{"formula": "triclinic H2Mg3N2O2Se6Y6", "sg": "P-1, no. 2", "xc": "r²SCAN", "bulk modulus [GPa]": 83}
{"formula": "tetragonal PtTa", "sg": "P4/mmm, no. 123", "xc": "r²SCAN", "net magnetic moment [μB/atom]": 0.0}